{"formula": "4H-silicon carbide", "case": "interstitial C neighboring O at an interstitial site (Cᵢ–Oᵢ), 4H polytype, charge +1, spin 1/2, about Cs symmetry, nucleus: Si with 4 C at 1.85 to 1.89 Å, 2.46 Å from the atom with the most spin, mean of 2 alike", "xc": "DD-PBE0 on HSE06 geometries", "site spin magnetisation (Voronoi-cell integration) [electrons]": 0.032}
{"formula": "m-hafnium oxide", "case": "Hf-site Au (Au_Hf), charge -2, spin 1/2, about C1 symmetry, nucleus: Au with 4 O at 2.06 to 2.23 Å, part of the defect and with the most spin", "xc": "HSE06", "site spin magnetisation (Voronoi-cell integration) [electrons]": 0.553, "PAW-sphere s spin population of the atom [electrons]": -0.015, "l = 1 component of the spin population in the atom's PAW sphere [electrons]": -0.003, "d-orbital spin population in the atom's PAW sphere [electrons]": 0.569}
{"formula": "β-silicon nitride", "sg": "#176", "case": "Si-site Au (Au_Si), charge 0, spin 1/2, about C1 symmetry, nucleus: Si with 4 N at 1.69 to 1.74 Å, 1.69 Å from the atom with the most spin, the lower in isotropic coupling's size of 2 such", "xc": "DD-PBE0 on HSE06 geometries", "remark": "the ground state is unsure", "site spin magnetisation (Voronoi-cell integration) [electrons]": 0.010}
{"formula": "silicon", "case": "substitutional C neighboring substitutional S (C_Si–S_Si), charge +1, spin 1/2, about C3v symmetry, nucleus: Si with 4 Si at 2.35 to 2.37 Å, 3.37 Å from the atom with the most spin, mean of 3 alike", "xc": "PBEsol on HSE06 geometries", "remark": "sensitive to the k-mesh", "site spin magnetisation (Voronoi-cell integration) [electrons]": 0.026}
{"formula": "alpha-quartz silica", "sg": "#154", "case": "O-site C neighboring O-site N (C_O–N_O), charge 0, spin 1/2, about C1 symmetry, nucleus: Si with 3 O at 1.62 to 1.64 Å and 1 C at 1.87 Å, 1.87 Å from the atom with the most spin", "xc": "HSE06", "site spin magnetisation (Voronoi-cell integration) [electrons]": 0.023, "PAW-sphere s spin population of the atom [electrons]": -0.003, "d-orbital spin population in the atom's PAW sphere [electrons]": 0.008}
{"formula": "zinc-blende SiGe", "sg": "F-43m", "case": "vacancy of Ge next to interstitial F, an ordered alloy, charge -1, spin 1, about Cs symmetry, nucleus: Si with 1 F at 1.63 Å and 3 Si at 2.34 Å, part of the defect, 4.12 Å from the atom with the most spin", "xc": "r2SCAN on HSE06 geometries", "site spin magnetisation (Voronoi-cell integration) [electrons]": 0.002}